First-principles data

## RbBa(CO3)F (Imm2)
r2SCAN meta-GGA results
density: 3.83 g/cm³
energy above competing phases: 17 meV/atom
cohesive energy: 5.39 eV/atom

## CaTiSiO<sub>5</sub> (C2/c)
r2SCAN meta-GGA results
density: 3.54 g/cm³
energy above competing phases: -28 meV/atom
cohesive energy: 6.53 eV/atom
expt.: density = 3480 kg/m³ (titanite)